Calculated properties

AgAlO4Si (space group I-4) / HSE06 / computed lowest direct band-gap energy E_dir: 4.621 eV
MgPPt5 (space group P4/mmm) / optB88-vdW / computed bandgap energy: 0.00 eV
Au3Ca6PdSb2 (space group Immm) / AM05 (remark: doubtful: it includes the strain energy of another functional's geometry) / enthalpy of formation: -0.78 eV atom⁻¹
IrO6RhSr (space group P312) / r²SCAN (remark: without LO-TO splitting) / highest Γ-point phonon frequency: 690 cm-1
Cu2S2Se2TiZn (space group Fmm2) / r²SCAN / conduction-band effective mass: 1.17 m0
Ga3Ge2Mg6Si (space group C2) / WC (remark: doubtful: it includes the strain energy of another functional's geometry) / mixing enthalpy with respect to Amm2 Mg2GaSi and Amm2 Mg2GaGe: 0.221 meV/atom
CdPb3SSe3 (space group Imm2), -0.5% (001) biaxial strain / HSE06 / computed bandgap energy: 1.30 eV
B2CuTi2 (space group Cmmm) / PBEsol / Debye characteristic temperature from elastic data: 771.5 K
Be2S4SeZn3 (space group I-4m2) / r2SCAN0 / computed lowest direct band-gap energy E_dir: 4.897 eV
cubic double perovskite AlO6Sr2Ta / HSE06 / lattice parameter along the a axis: 7.779 angstrom / ρ: 6.761 g/cc / mean nearest-neighbour distance: 2.088 angstrom / minimum distance from Al to its nearest neighbors: 1.914 angstrom / first-shell Al bond distance (max.): 1.914 angstrom; vs expt.: a = 7.791 Å (double perovskite)
Sn3GeSe4 (space group Cm), at 1 GPa / HSE06 / computed lowest direct band-gap energy E_dir: 1.224 eV
Cs2SnZn2Te4 (space group C2/m) / r2SCAN+SOC / mean atomic volume: 36.5 Å³/atom